Simulation summary

We ran GGA-PBE on rhombohedral Al8P7As (space group R3) and found that its m_e* is 0.16 mₑ.
We ran GGA-PBEsol on cubic Sn2ScTaO6 (space group Fm-3m) and found that its m_e* is 0.24 mₑ.
We ran AM05 on RbLi2CuO2 (space group I4mm) and found that its m_e* is 0.69 mₑ.
We ran LDA+U on tetragonal Zn2MgWO6 (space group I4/m) and found that its m_e* is 0.31 mₑ.
When Hf2TiO6 (space group P-3m1) (on the lattice of Hf2ZrO6) is calculated with optB88-vdW, the m_e* is 2.36 mₑ.
We ran GGA-PBE on tetragonal HfWO5 (space group I4mm) (remark: doubtful) and found that its m_e* is 0.46 mₑ.
We ran WC on tetragonal RbAgO (space group I4/mmm) (ε_biax = -1% in the (100) plane) and found that its m_e* is 0.51 mₑ.
When alpha-PbF2 is calculated with GGA-PBEsol, the m_e* is 0.88 mₑ.
When rhombohedral ScZnInO4 (space group R3m) is calculated with GGA-PBEsol, the m_e* is 0.26 mₑ.
We ran RPBE on monoclinic InSc2BN4 (space group Cm) (ε_biax = -0.75% in the (010) plane) (remark: doubtful: this method may have relaxed the cell to another structure than the given one) and found that its m_e* is 0.33 mₑ.
We ran r²SCAN+D3(BJ) on monoclinic Ga2NbSbO8 (space group Cm) (with the lattice vectors of Al2NbSbO8) and found that its m_e* is 0.49 mₑ.
We ran PBE+D3 on Al4Te2SeS (space group P3m1) and found that its m_e* is 0.59 mₑ.
When rhombohedral AlGa3O6 (space group R3) is calculated with r2SCAN meta-GGA, the m_e* is 0.30 mₑ.
We ran GGA-PBE on rhombohedral BaSc2ZrO6 (space group R32) and found that its m_e* is 0.68 mₑ.
We ran GGA-PBE on ilmenite MgTiO3 (ε_biax = -1% in the (0001) plane) (remark: doubtful) and found that its m_e* is 3.92 mₑ.
When Ba3HfTi2O9 (space group Pmm2) (-1.6% uniaxial strain along [010]) is calculated with GGA-PBE, the m_e* is 0.83 mₑ.
When tetragonal Ca2ZnO2Cl2 (space group I4/mmm) is calculated with GGA-PBE, the m_e* is 0.38 mₑ.
We ran GGA-PBE on monoclinic InGaAl2O6 (space group Cm) (ε_biax = +0.5% in the (001) plane) and found that its m_e* is 0.28 mₑ.
When rhombohedral Zr3Si3N8 (space group R3) is calculated with GGA-PBEsol, the m_e* is 1.05 mₑ.
When InAlO3 (space group R32) (on the lattice of InGaO3) is calculated with GGA-PBEsol, the m_e* is 0.23 mₑ.
We ran GGA-PBEsol on orthorhombic LiBiZr2O6 (space group Pmm2) and found that its m_e* is 1.14 mₑ.
We ran GGA-PBEsol on rock-salt SrS (space group Fm-3m) (+3% axial strain in the [001] direction) (remark: doubtful) and found that its m_e* is 0.41 mₑ.
We ran DFT-LDA on trigonal W4S3Se5 (space group P3m1) (ε_biax = +1% in the (0001) plane) (remark: doubtful) and found that its m_e* is 0.54 mₑ.
We ran GGA-PBEsol on 4H-SiC (+2% axial strain in the [0001] direction) and found that its m_e* is 0.34 mₑ. In the lab, unstrained SiC (4H, P63mc) shows an electron mass of 0.36 m_e (conductivity).